Calculated properties

Calculations on the neutral point defect Se_Ni (6-fold site) in Ni₅PdSe₈ (space group I4̄m2, tetragonal) (calculated in a cell of 28 atoms) with r²SCAN yield a density of states within about 0.4 eV of the Fermi level of 0.585 states/eV per atom. Calculations on the point defect Pd_Ni in SnNi₆Y₁₂ (space group Im3̄, cubic) (1 out of 12) with HSE yield a density of states within about 0.4 eV of the Fermi level of 0.638 states/eV per atom. With HSE, we obtain for InIr₂Sc (space group P4/mmm, tetragonal) a density of states within about 0.4 eV of the Fermi level of 0.159 states/eV per atom. With optB88-vdW, we obtain for the point defect Co_Fe in Al₃FeSi₂ (space group I4cm, tetragonal) (1 out of 4) a density of states within about 0.4 eV of the Fermi level of 0.242 states/eV per atom. With r2SCAN-L, we obtain for the neutral point defect V_Al (4-fold site) in Al₆AgCa (space group P4/mmm, tetragonal) (calculated in a cell of 32 atoms) a density of states within about 0.4 eV of the Fermi level of 0.284 states/eV per atom. Calculations on MoSi2-type AlAu₂ with GGA-PBEsol yield a density of states within about 0.4 eV of the Fermi level of 0.244 states/eV per atom. Calculations on F substituting for O (next to 2 Ti) in Sr3ScTi2O9 (space group P-3m1) (1 in 18) with WC yield a density of states within about 0.4 eV of the Fermi level of 0.295 states/eV per atom. With BEEF-vdW, we obtain for LaRh4Hg (space group F-43m) a density of states within about 0.4 eV of the Fermi level of 1.370 states/eV per atom. Calculations on a neutral Ir vacancy (next to 12 Ir) in VIr7 (space group Fm-3m) (32-atom cell) with rMGGAC yield a density of states within about 0.4 eV of the Fermi level of 0.751 states/eV per atom. With MS-PBEl, we obtain for the point defect Li_Zn in ZnNi₄U (space group F4̄3m, cubic) (1 out of 4) a density of states within about 0.4 eV of the Fermi level of 1.321 states/eV per atom. Calculations on the point defect C_N (next to 1 Al) in AlIn₃N₃P (space group P3m1, trigonal) (1 out of 12) with HISS yield a density of states within about 0.4 eV of the Fermi level of 0.050 states/eV per atom. Calculations on the point defect Rh_Si in Nb₅Si₃ (space group P6₃/mcm, hexagonal) (1 out of 12) with GGA-PBEsol yield a density of states within about 0.4 eV of the Fermi level of 0.703 states/eV per atom. With HSE, we obtain for Nb₂Ta₂Ti₃N₇ (space group Cm, monoclinic) a density of states within about 0.4 eV of the Fermi level of 0.366 states/eV per atom. Calculations on Fe₂NbTe₃ (space group P2₁/m, monoclinic) with DFT-LDA yield a density of states within about 0.4 eV of the Fermi level of 0.671 states/eV per atom, a spin polarisation near the Fermi level of -28.15 % and a largest spin moment on one atom of 2.291 μB. Calculations on AuPd₃La₂Sb₄ (space group P4̄m2, tetragonal) with r2SCAN+SOC yield a density of states within about 0.4 eV of the Fermi level of 0.364 states/eV per atom. With rMS-RPBEl, we obtain for AgHfSc (space group Pnma, orthorhombic) a density of states within about 0.4 eV of the Fermi level of 1.026 states/eV per atom. With HLE17, we obtain for the neutral point defect V_Ga (3-fold site) in Ga₅Ba₆N (space group R3̄c, rhombohedral) (calculated in a cell of 24 atoms) a density of states within about 0.4 eV of the Fermi level of 0.548 states/eV per atom. Calculations on GaCu₂Pt₅ (space group Pbam, orthorhombic) with r²SCAN yield a density of states within about 0.4 eV of the Fermi level of 0.574 states/eV per atom. Calculations on Cu₈Ir (space group I4/mmm, tetragonal) with r²SCAN yield a density of states within about 0.4 eV of the Fermi level of 0.471 states/eV per atom. Calculations on Nb₃Te₂ (space group I4/mmm, tetragonal) with vdW-DF3-opt1 yield a density of states within about 0.4 eV of the Fermi level of 0.575 states/eV per atom. Calculations on Al₄Pt₃MnY₂ (space group P4̄m2, tetragonal) with vdW-DF2 yield a density of states within about 0.4 eV of the Fermi level of 0.664 states/eV per atom, a spin polarisation near the Fermi level of -11.10 % and a largest spin moment on one atom of 2.642 μB. With HISS, we obtain for HfCuAl2 (space group P4/mmm) a density of states within about 0.4 eV of the Fermi level of 0.264 states/eV per atom. With HISS, we obtain for the point defect Ni_Co in Al₂CoRh₂MnTi₂ (space group P4̄m2, tetragonal) (1 out of 4) (remark: doubtful: the average over energy may be far from the value at the Fermi level itself, and can even change the other way) a density of states within about 0.4 eV of the Fermi level of 0.125 states/eV per atom. With HSEsol, we obtain for the point defect Nb_Ta in Ta₂TiZrSi₈ (space group C2, monoclinic) (1 out of 6) a density of states within about 0.4 eV of the Fermi level of 0.333 states/eV per atom.